Within PBE-D3(BJ), SiO2 (AFI) at T = 270 K and p = 2 bar is found to have a ΔE vs. quartz of 9.4 kJ/mol per T.
cancrinite-type AlPO4 at 3.7 bar and 351 K was studied in PBE-D3(BJ), where its ΔE vs. quartz equals 10.4 kJ/mol per T.
LAU-type SiGeO4 (226 K, 3 bar) was studied in PBE-D3(BJ), where its ΔE vs. quartz equals 17.8 kJ/mol per T.